DFT results

* ScInS2 (P63/mmc), +0.5% biaxial strain in the (10-10) plane: DFT-r2SCAN mean electron effective mass 0.42 m_e
* TaNiGa (Cmcm), -2% biaxial strain in the (010) plane: DFT-PBEsol volume 13.8 Å³/atom
* Na2BrI (R-3m): DFT-HSE06 calculated smallest direct gap 4.347 eV, energy relative to the Imma structure -4.85 meV/atom
* Ag2HgGeS4 (I-42m): WC (remark: doubtful: it includes the strain energy of another functional's geometry) formation energy -0.22 eV/atom
* PbTiO3 (R3c): DFT-PBEsol density 8.155 g/cm³, mean distance to the nearest neighbour 1.993 Å, lattice constant a 5.564 Å, lattice constant c 13.81 Å, mean distance from the Ti site to its 6 nearest neighbours 1.987 Å; vs lab value: PbTiO3 (P4mm): density 7.9 g/cm³ (single crystal)
* Ca4SnGeS6 (C2/m): DFT (LDA) (remark: doubtful) mean electron effective mass 0.17 m_e
* Ca3IrO6 (Fm-3m): DFT-HSE06 (remark: doubtful: it includes the strain energy of another functional's geometry) formation energy -1.95 eV/atom
* HfSiGe2O8 (C2/m): DFT-PBEsol bulk modulus 239 GPa
* HgCoC4N4Se4 (I-4), -1.6% (001) biaxial strain: DFT-HSE06 strain normal to the (001) plane 2.227 %
* CrV2MoO6 (R3), -1.6% biaxial strain in the (0001) plane: MS0 (remark: doubtful) density of states within about 0.2 eV of the Fermi level 0.508 states/eV per atom, spin polarisation near the Fermi level 24.52 %, largest spin moment on one atom 2.561 μB
* TiIr (Pm-3m): DFT-HSE06 density of states within about 0.2 eV of the Fermi level 0.771 states/eV per atom
* RhPt3 (Pm-3m), +2.4% biaxial strain in the (001) plane, other dimensions held: DFT-r2SCAN (remark: without LO-TO splitting) highest zone-center phonon frequency 180 cm-1
* Cd7Se3Te4 (R3m), shear strain of +3.6% between the [1-100] and [0001] directions: DFT-HSE06 calculated smallest direct gap 1.013 eV
* Ba2ZrGeO6 (P4/mmm): DFT-PBEsol mean electron effective mass 0.39 m_e
* TiWRu3Co3 (P-4m2), +2% equibiaxial strain in (100), other strain components zero: DFT-r2SCAN mean distance to the nearest neighbour 2.596 Å, shortest distance from Ti to its first shell of neighbours 2.650 Å, longest distance from Ti to its first shell of neighbours 2.748 Å
* La6P2SbAs3 (Cm), lattice fixed to that of Y6P2SbAs3: DFT-HSE06 density of states within about 0.4 eV of the Fermi level 0.137 states/eV per atom
* Sc2Ga3 (Immm): DFT-PBEsol density of states within about 0.2 eV of the Fermi level 0.751 states/eV per atom
* Zn3Al2S5Se (R3): PET-OMat-S (machine-learned potential) formation energy -0.91 eV/atom
* MoRu3Ge4 (R3): DFT-HSE06 (remark: doubtful: it includes the strain energy of another functional's geometry) formation energy -0.32 eV/atom
* ScNi2TaO6 (R3): MGGAC calculated band gap 2.98 eV
* C18H4F4N4S4 (P-1), P = 2 GPa: rVV10 (remark: doubtful: the cell isn't fully relaxed) mean electron effective mass 0.82 m_e
* V8Au (I4/mmm), -1% strain applied along the [001] axis: MACE-MPA-0 (machine-learned potential) volume 13.8 Å³/atom
* MnNiCd6 (I4/mmm), P = 12 GPa: PET-OMat-S (machine-learned potential) (remark: doubtful) volume 16.5 Å³/atom
* TiRu6Al (Pmm2): vdW-DF-C09 calculated band gap 0.00 eV